Calculated properties

Crystal  Space group  System  Theory  Result
AgInGa2  P4/mmm  gold incorporated on the silver sublattice, 1 out of 8  r2SCAN  density of states within about 0.4 eV of the Fermi energy 0.344 states/eV per atom
Ca3MgAg2  P4/mmm  neutral Mg vacancy, 24-atom cell  HSE06  density of states within about 0.4 eV of the Fermi energy 0.581 states/eV per atom
Cr3Sn  Pm-3n  -  PBEsol  density of states within about 0.4 eV of the Fermi energy 0.942 states/eV per atom
MnAl6  Cmcm  Fe substituting for Mn, 1 in 4  BEEF-vdW  density of states within about 0.4 eV of the Fermi energy 0.324 states/eV per atom
WTiMo2S8  P3m1  chromium incorporated on the molybdenum sublattice (site 1 of 2), 1 out of 6  r2SCAN+D3(BJ)  density of states within about 0.4 eV of the Fermi energy 0.143 states/eV per atom
Y4SbAsSe2  P2/m  -  HSE12s  density of states within about 0.4 eV of the Fermi energy 0.321 states/eV per atom
IrGe2  Fm-3m  antimony incorporated on the germanium sublattice, 1 out of 16  PBEsol  density of states within about 0.4 eV of the Fermi energy 0.412 states/eV per atom
V5Cr6MoGe4  C2  -  HSE06  density of states within about 0.4 eV of the Fermi energy 0.413 states/eV per atom
D03-ordered Fe3Al  -  beryllium incorporated on the iron sublattice (next to 4 Al and 4 Fe), 1 out of 24  r2SCAN  density of states within about 0.4 eV of the Fermi energy 0.671 states/eV per atom; spin polarisation in the vicinity of the Fermi level -48.36 %; total spin moment per cell 56.42 μB; max. atomic spin moment ms 2.725 μB
NiCuZnAl  P4mm  neutral copper-on-zinc antisite defect, 32 atoms/cell  mBEEF  density of states within about 0.4 eV of the Fermi energy 0.343 states/eV per atom
Ba2MnZn2As2O2  I4/mmm  neutral vacancy on the arsenic sublattice, 36 atoms/cell  LDA  density of states within about 0.4 eV of the Fermi energy 0.237 states/eV per atom; total spin moment per cell 17.61 μB; max. atomic spin moment ms 4.143 μB
Nb3WMo4  P4/mmm  neutral Mo vacancy (14-fold site), 32-atom cell  rMS-RPBEl  density of states within about 0.4 eV of the Fermi energy 0.695 states/eV per atom
ZrTiTe4  P2/m  Bi substituting for Te (next to 1 Ti and 2 Zr), 1 in 16  rVV10  density of states within about 0.4 eV of the Fermi energy 0.528 states/eV per atom
Ba2AgZn3Sn4  P-4m2  neutral vacancy on the tin sublattice (site 2 of 3), 30 atoms/cell  r2SCAN  density of states within about 0.4 eV of the Fermi energy 0.292 states/eV per atom
IrZnGa4  I4/mcm  -  LDA  density of states within about 0.4 eV of the Fermi energy 0.425 states/eV per atom
Sc5Te2  Cmcm  neutral vacancy on the scandium sublattice (site 2 of 5), 28 atoms/cell  r2SCAN+SOC  density of states within about 0.4 eV of the Fermi energy 0.900 states/eV per atom
ScPdSn  P-62m  -  TM  density of states within about 0.4 eV of the Fermi energy 0.416 states/eV per atom
Hf3WAl8  Cm  neutral vacancy on the hafnium sublattice (next to 12 Al, 1 Hf and 3 W), 36 atoms/cell  HSE06  density of states within about 0.4 eV of the Fermi energy 0.281 states/eV per atom
Sc8SnSb5  I-4  arsenic incorporated on the antimony sublattice (site 1 of 2), 1 out of 10  TM  density of states within about 0.4 eV of the Fermi energy 0.911 states/eV per atom
TiMnGaC  P-6m2  boron incorporated on the carbon sublattice, 1 out of 8  HSE06  density of states within about 0.4 eV of the Fermi energy 0.273 states/eV per atom; spin polarisation in the vicinity of the Fermi level -18.92 %; total spin moment per cell 27.12 μB; max. atomic spin moment ms 3.694 μB
SrCaGe2N2  P21/m  -  LDA  density of states within about 0.4 eV of the Fermi energy 0.187 states/eV per atom
BaYCuNiO5  P4mm  neutral vacancy on the copper sublattice, 36 atoms/cell  HSE06  density of states within about 0.4 eV of the Fermi energy 0.106 states/eV per atom; spin polarisation in the vicinity of the Fermi level 85.08 %; total spin moment per cell 3 μB; max. atomic spin moment ms 1.348 μB
Nb3Au  P4/mmm  Cd substituting for Au, 1 in 8  HSE06  density of states within about 0.4 eV of the Fermi energy 0.731 states/eV per atom
Mg4FeCu15In4  R3m  -  r2SCAN+rVV10  density of states within about 0.4 eV of the Fermi energy 0.406 states/eV per atom; spin polarisation in the vicinity of the Fermi level -4.90 %; max. atomic spin moment ms 2.982 μB